Relaxed structures from a DFT study of interstitial Cu at the Ga core of the Frank partial of vacancy type in GaAs (F-43m)

They can include metastable forms and reference structures, such as a clean host or a free molecule. Learned potentials proposed many of the starting structures, and made any amorphous part.

The defect in the dipole's cell (As308CuGa308, charge +3), relaxed in r2SCAN:
617
Lattice="21.3215 -21.2769 -1.8854 20.0624 21.2769 1.9412 0 0 16.0337" pbc="T T T"
Ga 26.288 -11.044 0.027
As 26.29 -8.585 0.034
Ga 28.536 -7.622 0.005
As 33.076 -7.465 0.027
Ga 7.863 -6.638 0.043
Ga 35.28 -6.27 0.048
As 28.509 -5.211 0.025
Ga 24.01 -4.544 0.042
As 7.911 -4.17 0.031
Ga 30.559 -3.899 0.037
As 35.29 -3.741 0.043
Ga 10.274 -3.618 -0.032
Ga 3.354 -2.955 0.029
As 24.105 -2.108 0.039
Ga 29.551 -1.707 -0.004
Ga 26.362 -1.203 0.005
As 3.498 -0.471 0.042
As 37.724 -0.357 0.047
As 19.112 -18.343 0.091
Ga 21.5 -17.581 0.094
As 21.586 -15.118 0.074
Ga 23.943 -14.34 0.06
Ga 16.957 -14.101 0.078
As 23.97 -11.877 0.051
As 17.004 -11.635 0.072
Ga 19.353 -10.951 0.067
Ga 12.434 -10.404 0.079
As 19.38 -8.5 0.066
As 12.443 -7.948 0.09
Ga 21.705 -7.756 0.054
Ga 14.816 -7.392 0.061
As 21.708 -5.31 0.055
As 14.842 -4.958 0.062
Ga 17.191 -4.33 0.069
Ga 37.649 -2.853 0.053
As 17.235 -1.909 0.088
Ga 19.55 -1.172 0.062
Ga 12.694 -0.599 0.091
Ga 14.949 2.117 0.216
As 12.597 1.732 0.863
Ga 9.47 7.568 1.787
Ga 31.965 1.007 1.949
As 7.359 6.184 1.938
As 14.094 7.655 1.923
As 9.532 10.027 1.873
As 16.309 11.025 1.949
Ga 11.687 11.322 1.91
Ga 27.458 -14.291 2.033
As 27.473 -11.788 2.04
Ga 29.685 -10.63 2.012
As 29.761 -8.165 2.029
Ga 25.151 -7.771 2.04
Ga 31.899 -6.808 2.035
As 25.148 -5.318 2.045
Ga 27.404 -4.39 2.025
As 31.905 -4.295 2.031
As 4.504 -3.833 2.031
Ga 6.891 -3.165 2.033
Ga 34.069 -2.958 2.041
As 27.705 -1.951 2.03
Ga 22.974 -1.246 2.036
As 7.171 -0.653 2.022
As 34.103 -0.319 2.035
Ga 4.812 0.318 2.02
As 22.971 1.181 2.037
Ga 25.271 1.965 2.015
As 4.97 2.819 2.01
As 32.171 3.489 2.013
Ga 7.373 3.607 2.017
Ga 34.561 4.038 2.021
As 25.293 4.369 2.018
As 18.533 4.524 2.042
Ga 27.643 4.921 2.018
Ga 20.821 5.309 2.022
As 34.658 6.523 2.013
As 27.724 7.357 2.006
As 20.842 7.746 1.991
Ga 30.105 7.865 2.006
Ga 23.156 8.488 1.993
Ga 16.338 8.585 1.961
As 30.123 10.323 1.999
As 23.185 10.928 1.98
Ga 25.525 11.61 1.986
Ga 18.613 11.869 1.962
As 25.56 14.055 1.976
As 18.639 14.323 1.954
Ga 20.978 15.107 1.964
As 21.046 17.565 1.958
As 22.684 -18.407 2.102
Ga 17.951 -17.49 2.094
As 25.12 -15.148 2.067
As 18.068 -15.012 2.082
Ga 20.431 -14.28 2.079
As 20.481 -11.816 2.07
As 13.545 -11.339 2.072
Ga 22.818 -11.048 2.057
Ga 15.903 -10.721 2.076
As 22.841 -8.59 2.056
As 15.92 -8.269 2.076
As 8.957 -7.565 2.055
Ga 18.271 -7.627 2.07
Ga 11.308 -6.961 2.065
As 18.29 -5.189 2.074
As 11.322 -4.478 2.07
Ga 20.608 -4.457 2.061
Ga 13.731 -4.115 2.068
As 20.672 -2.02 2.055
As 13.697 -1.72 2.074
Ga 16.073 -1.076 2.08
Ga 38.959 0.455 2.052
As 16.251 1.317 2.092
Ga 18.518 2.094 2.059
Ga 13.99 5.261 2.127
As 11.566 4.746 2.535
As 12.742 1.501 3.384
As 10.85 6.882 3.662
Ga 29.623 -1.699 3.781
Ga 12.898 8.276 3.904
As 12.893 10.71 3.924
As 15.151 14.247 3.943
As 17.506 17.598 3.948
As 19.973 20.877 3.949
Ga 26.276 -11.04 4.045
As 26.284 -8.577 4.048
As 12.445 -7.938 4.046
Ga 28.518 -7.586 4.024
As 33.078 -7.472 4.044
As 28.514 -5.18 4.029
Ga 24.006 -4.546 4.048
Ga 30.577 -3.891 4.034
As 35.288 -3.741 4.05
Ga 3.354 -2.958 4.027
As 24.062 -2.114 4.043
Ga 26.319 -1.246 4.029
As 3.503 -0.475 4
Ga 1.166 0.397 3.996
As 30.556 0.54 3.978
Ga 35.376 0.522 4.038
As 26.35 1.14 4.025
Ga 21.85 2.022 4.046
Ga 15.036 2.113 4.027
As 8.552 2.612 4.045
As 35.627 3.05 4.031
Ga 3.752 3.651 3.995
As 21.907 4.455 4.034
Ga 31.131 4.471 4.038
Ga 24.212 5.2 4.037
Ga 17.43 5.349 4.045
As 31.21 6.931 4.015
Ga 33.58 7.476 4.02
As 24.268 7.628 3.999
As 17.438 7.78 3.986
Ga 26.609 8.282 3.983
Ga 19.733 8.591 3.996
As 26.64 10.714 3.984
As 19.748 11.037 3.974
Ga 29.017 11.253 4
Ga 15.132 11.77 3.95
Ga 22.073 11.803 3.981
As 22.119 14.256 3.971
Ga 24.472 14.972 3.982
Ga 17.469 15.129 3.955
Ga 19.875 18.401 3.956
As 19.114 -18.344 4.102
Ga 21.502 -17.584 4.107
As 21.585 -15.12 4.086
Ga 23.941 -14.343 4.075
Ga 16.952 -14.11 4.084
As 23.964 -11.877 4.064
As 17.002 -11.644 4.077
Ga 19.352 -10.955 4.074
Ga 12.439 -10.393 4.061
As 19.378 -8.504 4.073
Ga 21.703 -7.761 4.061
Ga 14.814 -7.374 4.086
Ga 7.855 -6.633 4.058
Ga 35.28 -6.27 4.056
As 21.707 -5.317 4.064
As 14.833 -4.935 4.094
Ga 17.187 -4.328 4.079
As 7.897 -4.163 4.062
Ga 37.646 -2.851 4.062
As 17.236 -1.906 4.066
Ga 19.551 -1.167 4.053
Ga 12.7 -0.785 4.133
As 37.717 -0.355 4.055
Ga 8.242 0.111 4.146
As 19.552 1.264 4.09
As 28.736 4.119 4.059
As 15.168 4.508 4.088
Ga 10.264 -3.642 4.176
Ga 11.021 3.091 4.249
Ga 28.56 1.819 4.742
As 10.347 -1.224 4.813
Ga 9.555 7.321 5.784
As 9.599 9.872 5.831
As 7.346 6.146 5.9
As 13.994 7.525 5.939
Ga 11.685 11.304 5.925
Ga 27.493 -14.313 6.046
As 27.489 -11.805 6.036
Ga 29.714 -10.673 5.954
As 29.775 -8.19 6.003
Ga 31.89 -6.787 6.038
Ga 27.437 -4.413 6.045
As 31.894 -4.26 6.045
As 4.468 -3.848 6.04
As 27.602 -1.949 6.045
Cu 29.312 -0.309 6.036
As 34.138 -0.342 6.049
Ga 4.664 0.339 6.03
Ga 31.971 0.885 6.04
As 22.928 1.168 6.049
Ga 25.204 1.915 6.036
As 4.952 2.82 5.999
As 32.162 3.414 6.03
Ga 7.373 3.599 6.015
Ga 34.545 4.02 6.035
As 25.328 4.344 6.025
Ga 27.65 5.074 6.022
Ga 20.804 5.297 6.04
As 34.651 6.508 6.027
As 27.709 7.467 6.009
As 20.854 7.737 5.997
Ga 30.11 7.88 6.014
Ga 16.25 8.517 5.979
Ga 23.165 8.488 6
As 30.131 10.335 6.007
As 23.186 10.927 5.987
As 16.284 10.979 5.961
Ga 25.53 11.59 5.994
Ga 18.591 11.846 5.973
As 25.56 14.04 5.989
As 18.628 14.307 5.963
Ga 20.97 15.099 5.971
As 21.044 17.56 5.961
As 22.695 -18.406 6.115
Ga 17.949 -17.489 6.103
As 25.138 -15.149 6.076
As 18.065 -15.009 6.091
Ga 20.427 -14.278 6.087
As 20.48 -11.814 6.08
As 13.535 -11.319 6.079
Ga 22.816 -11.044 6.068
Ga 15.901 -10.735 6.081
As 22.842 -8.584 6.066
As 15.92 -8.288 6.078
Ga 25.15 -7.758 6.051
As 8.971 -7.572 6.06
Ga 18.269 -7.633 6.077
Ga 11.357 -7.091 6.077
As 25.156 -5.301 6.055
As 18.284 -5.196 6.08
As 11.406 -4.664 6.084
Ga 20.6 -4.464 6.067
Ga 13.742 -4.01 6.101
Ga 6.833 -3.165 6.063
Ga 34.081 -2.959 6.054
As 20.643 -2.029 6.067
As 13.851 -1.566 6.139
Ga 22.951 -1.259 6.054
Ga 16.2 -1.034 6.088
As 6.923 -0.636 6.083
Ga 38.969 0.453 6.06
As 16.049 1.37 6.133
Ga 18.381 2.109 6.079
As 18.504 4.536 6.07
Ga 13.896 5.075 6.075
As 12.098 3.444 6.383
As 10.378 -1.19 7.342
Ga 28.56 1.821 7.326
As 10.702 6.865 7.843
Ga 12.828 8.198 7.936
As 12.877 10.661 7.935
Ga 26.289 -11.041 8.043
As 26.293 -8.58 8.049
Ga 28.542 -7.622 8.022
As 33.073 -7.458 8.047
As 28.527 -5.205 8.048
As 7.912 -4.17 8.047
Ga 10.274 -3.618 7.984
Ga 3.353 -2.955 8.046
Ga 8.33 0.207 7.963
Ga 1.164 0.398 8.035
As 26.35 1.146 8.049
As 8.582 2.823 8.044
As 35.627 3.047 8.041
Ga 3.772 3.652 8.004
As 28.735 4.125 7.991
As 21.915 4.453 8.04
Ga 31.131 4.473 8.017
Ga 24.218 5.199 8.014
As 31.21 6.933 8.02
Ga 33.576 7.49 8.025
As 24.266 7.627 8.01
As 17.447 7.78 7.981
Ga 26.607 8.279 8.032
Ga 19.74 8.588 7.99
As 26.637 10.71 8.01
As 19.748 11.034 7.979
Ga 29.011 11.25 8.009
Ga 15.112 11.755 7.956
Ga 22.072 11.798 7.987
As 15.146 14.24 7.951
As 22.11 14.25 7.979
Ga 24.458 14.962 7.985
Ga 17.466 15.127 7.962
As 17.508 17.599 7.955
Ga 19.882 18.403 7.964
As 19.998 20.88 7.956
As 19.112 -18.342 8.109
Ga 21.5 -17.58 8.11
As 21.587 -15.117 8.09
Ga 23.944 -14.339 8.076
Ga 16.957 -14.101 8.095
As 23.971 -11.875 8.068
As 17.003 -11.636 8.089
Ga 19.353 -10.952 8.083
Ga 12.433 -10.404 8.095
As 19.378 -8.502 8.082
As 12.443 -7.948 8.107
Ga 21.702 -7.759 8.07
Ga 14.816 -7.392 8.078
Ga 7.863 -6.638 8.059
Ga 35.279 -6.268 8.067
As 21.704 -5.314 8.07
As 14.841 -4.959 8.079
Ga 24.003 -4.544 8.059
Ga 17.19 -4.331 8.086
Ga 30.579 -3.895 8.056
As 35.288 -3.739 8.066
Ga 37.647 -2.852 8.071
As 24.061 -2.111 8.065
As 17.235 -1.909 8.108
Ga 19.551 -1.173 8.087
Ga 26.317 -1.239 8.055
Ga 12.696 -0.599 8.107
As 3.498 -0.471 8.058
As 37.718 -0.356 8.065
As 30.553 0.54 8.099
Ga 35.377 0.52 8.06
As 19.559 1.258 8.053
Ga 21.854 2.02 8.056
As 15.11 4.522 8.119
Ga 17.385 5.351 8.078
Ga 14.951 2.116 8.232
Ga 10.716 4.358 8.159
Ga 29.622 -1.701 8.288
As 12.598 1.732 8.877
Ga 9.47 7.569 9.803
As 14.094 7.655 9.939
As 9.532 10.029 9.89
Ga 11.686 11.327 9.927
Ga 27.458 -14.291 10.049
Ga 29.685 -10.63 10.03
As 29.761 -8.165 10.049
Ga 27.405 -4.39 10.042
As 4.504 -3.834 10.048
Ga 6.892 -3.165 10.049
As 27.706 -1.951 10.045
As 7.171 -0.653 10.039
Ga 4.812 0.318 10.037
As 4.97 2.819 10.026
As 32.17 3.488 10.045
Ga 7.373 3.607 10.033
Ga 34.561 4.038 10.043
As 25.294 4.369 10.039
Ga 27.643 4.921 10.033
Ga 20.821 5.309 10.042
As 7.36 6.184 9.954
As 34.658 6.523 10.031
As 27.724 7.356 10.015
As 20.843 7.746 10.008
Ga 30.105 7.865 10.024
Ga 23.156 8.488 10.01
Ga 16.338 8.585 9.978
As 30.123 10.323 10.015
As 23.185 10.928 9.996
As 16.309 11.026 9.966
Ga 25.525 11.61 10.003
Ga 18.613 11.869 9.979
As 25.561 14.055 9.993
As 18.638 14.323 9.971
Ga 20.977 15.107 9.981
As 21.046 17.565 9.974
As 22.684 -18.407 10.119
Ga 17.95 -17.49 10.112
As 25.12 -15.148 10.084
As 18.069 -15.011 10.099
Ga 20.431 -14.279 10.096
As 20.482 -11.815 10.087
As 27.473 -11.789 10.056
As 13.548 -11.334 10.089
Ga 22.819 -11.048 10.074
Ga 15.906 -10.718 10.092
As 22.841 -8.589 10.072
As 15.921 -8.267 10.093
Ga 25.151 -7.771 10.056
As 8.957 -7.564 10.071
Ga 18.273 -7.626 10.087
Ga 11.309 -6.96 10.081
Ga 31.899 -6.808 10.062
As 25.148 -5.317 10.057
As 18.291 -5.188 10.091
As 11.322 -4.477 10.087
Ga 20.608 -4.457 10.078
As 31.905 -4.294 10.064
Ga 13.732 -4.115 10.085
Ga 34.07 -2.957 10.069
As 20.672 -2.019 10.084
As 13.697 -1.719 10.091
Ga 22.974 -1.245 10.073
Ga 16.074 -1.076 10.1
As 34.103 -0.319 10.063
Ga 38.959 0.455 10.068
Ga 31.964 1.007 10.127
As 22.971 1.182 10.066
As 16.251 1.317 10.11
Ga 25.271 1.966 10.061
Ga 18.518 2.095 10.079
As 18.534 4.524 10.06
Ga 13.99 5.262 10.143
As 11.566 4.747 10.552
As 12.741 1.501 11.4
As 10.85 6.883 11.678
Ga 12.898 8.277 11.92
As 12.893 10.71 11.94
Ga 28.512 -7.588 12.042
Ga 3.354 -2.958 12.044
As 3.504 -0.475 12.016
Ga 1.167 0.397 12.012
Ga 15.034 2.114 12.043
Ga 3.752 3.651 12.012
As 31.214 6.944 12.034
Ga 33.584 7.482 12.038
As 24.269 7.631 12.015
As 17.438 7.781 12.002
Ga 26.612 8.278 11.999
Ga 19.734 8.592 12.012
As 26.641 10.712 11.999
As 19.748 11.038 11.99
Ga 29.017 11.255 12.015
Ga 15.132 11.77 11.967
Ga 22.074 11.803 11.997
As 15.151 14.247 11.96
As 22.12 14.257 11.988
Ga 24.472 14.972 11.998
Ga 17.469 15.129 11.972
As 17.506 17.598 11.965
Ga 19.875 18.4 11.973
As 19.973 20.877 11.965
As 19.115 -18.343 12.119
Ga 21.502 -17.584 12.124
As 21.585 -15.121 12.103
Ga 23.94 -14.344 12.091
Ga 16.955 -14.106 12.1
As 23.962 -11.879 12.081
As 17.005 -11.64 12.094
Ga 19.354 -10.952 12.091
Ga 26.275 -11.044 12.061
Ga 12.441 -10.39 12.078
As 26.281 -8.583 12.064
As 19.381 -8.501 12.089
As 12.446 -7.935 12.063
Ga 21.707 -7.758 12.077
As 33.081 -7.478 12.064
Ga 14.816 -7.372 12.103
Ga 7.856 -6.633 12.075
Ga 35.281 -6.271 12.075
As 21.712 -5.311 12.079
As 28.495 -5.187 12.052
As 14.834 -4.933 12.112
Ga 24.015 -4.546 12.066
Ga 17.188 -4.327 12.096
As 7.897 -4.163 12.079
Ga 30.558 -3.896 12.053
As 35.29 -3.742 12.072
Ga 37.648 -2.852 12.08
As 24.105 -2.11 12.068
As 17.236 -1.905 12.086
Ga 29.549 -1.706 12.077
Ga 19.551 -1.166 12.078
Ga 26.363 -1.209 12.077
Ga 12.698 -0.784 12.15
As 37.723 -0.355 12.073
As 30.536 0.498 12.064
Ga 35.383 0.518 12.065
As 26.401 1.168 12.061
As 19.552 1.265 12.111
Ga 21.85 2.024 12.07
As 8.551 2.612 12.061
As 35.628 3.05 12.052
As 28.74 4.127 12.057
As 15.168 4.508 12.105
As 21.91 4.457 12.053
Ga 31.13 4.487 12.061
Ga 24.216 5.204 12.059
Ga 17.43 5.35 12.062
Ga 10.264 -3.642 12.193
Ga 8.242 0.111 12.162
Ga 11.02 3.091 12.265
As 10.346 -1.224 12.83
Ga 28.619 1.84 12.815
Ga 9.554 7.32 13.801
As 9.599 9.871 13.848
As 7.346 6.146 13.917
Ga 11.686 11.3 13.943
Ga 29.713 -10.672 13.971
As 29.773 -8.191 14.02
Ga 4.664 0.339 14.046
As 4.952 2.82 14.016
As 32.163 3.418 14.046
Ga 7.372 3.599 14.032
As 25.34 4.352 14.042
Ga 27.671 5.071 14.039
As 34.656 6.514 14.044
As 13.994 7.525 13.955
As 27.711 7.467 14.026
As 20.855 7.739 14.013
Ga 30.111 7.889 14.031
Ga 16.249 8.517 13.996
Ga 23.166 8.491 14.017
As 30.131 10.342 14.023
As 23.187 10.928 14.004
As 16.284 10.979 13.977
Ga 25.532 11.587 14.011
Ga 18.592 11.846 13.99
As 25.561 14.039 14.005
As 18.629 14.307 13.979
Ga 20.97 15.099 13.987
As 21.045 17.56 13.978
As 22.695 -18.406 14.132
Ga 17.948 -17.489 14.119
As 25.138 -15.149 14.093
As 18.065 -15.009 14.108
Ga 20.427 -14.279 14.104
Ga 27.493 -14.313 14.063
As 20.479 -11.815 14.097
As 27.488 -11.806 14.053
As 13.538 -11.313 14.096
Ga 22.815 -11.046 14.085
Ga 15.905 -10.731 14.098
As 22.839 -8.588 14.083
As 15.923 -8.284 14.096
Ga 25.147 -7.767 14.068
As 8.971 -7.571 14.078
Ga 18.272 -7.63 14.094
Ga 11.358 -7.091 14.095
Ga 31.891 -6.793 14.055
As 25.148 -5.315 14.072
As 18.289 -5.193 14.097
As 11.406 -4.664 14.101
Ga 20.606 -4.461 14.083
Ga 27.406 -4.39 14.062
As 31.891 -4.272 14.062
Ga 13.742 -4.01 14.118
As 4.468 -3.849 14.057
Ga 6.833 -3.165 14.08
Ga 34.076 -2.954 14.071
As 20.66 -2.026 14.084
As 27.744 -1.958 14.061
Ga 22.974 -1.256 14.071
Ga 16.196 -1.033 14.105
As 6.922 -0.636 14.1
As 34.135 -0.335 14.066
Ga 38.974 0.453 14.076
Ga 31.949 0.879 14.056
As 22.942 1.172 14.066
As 16.046 1.371 14.15
Ga 25.22 1.924 14.053
Ga 18.378 2.111 14.096
Ga 34.539 4.027 14.052
As 18.504 4.537 14.086
Ga 13.895 5.075 14.091
Ga 20.805 5.299 14.057
As 13.848 -1.565 14.156
As 12.097 3.444 14.399
Ga 28.619 1.842 15.288
As 10.376 -1.189 15.359
As 10.702 6.863 15.86
Ga 8.329 0.207 15.98
As 30.534 0.499 16.046
As 26.402 1.173 16.047
Ga 3.771 3.651 16.021
As 28.739 4.134 16.027
Ga 31.131 4.489 16.027
Ga 24.222 5.203 16.026
As 31.214 6.946 16.034
Ga 33.581 7.497 16.04
As 24.267 7.63 16.027
As 17.447 7.781 15.997
Ga 12.829 8.195 15.953
Ga 26.61 8.276 16.049
Ga 19.74 8.589 16.007
As 12.879 10.657 15.952
As 26.638 10.708 16.029
As 19.748 11.034 15.996
Ga 29.012 11.251 16.027
Ga 15.113 11.753 15.973
Ga 22.072 11.798 16.005
As 15.148 14.238 15.968
As 22.11 14.25 15.996
Ga 24.459 14.961 16.002
Ga 17.468 15.126 15.979
As 17.511 17.598 15.972
Ga 19.883 18.403 15.981
As 20.002 20.879 15.973
Ga 1.164 0.398 16.053
Ga 35.384 0.516 16.068
As 19.559 1.259 16.066
Ga 21.854 2.021 16.066
As 8.582 2.822 16.061
As 35.627 3.047 16.054
As 15.109 4.523 16.135
As 21.918 4.455 16.054
Ga 17.384 5.352 16.095
Ga 10.716 4.357 16.176
